ωB97M-V/SMD//B3LYP-D4 predicts that the second intermediate in the aqueous cleavage of the Ge-Si bond of Ge(OH)3-SiH3 (a cluster model of SiGe) by water (3 further explicit waters, in pure water, associative path; at this point: with the bond broken and a new group on the center) has a central Ge atomic charge (IAO) of 1.79 e and a q$_{IAO}$(leaving Si) of -0.25 e.